r2SCAN+U+rVV10 predicts that TlCoCl$_{3}$ (P6$_{3}$/mmc) has an energy of formation of -1.10 eV per atom.
HSE06 predicts that NaY(CO$_{3}$)$_{2}$ (R3m) has an energy of formation of -2.13 eV per atom.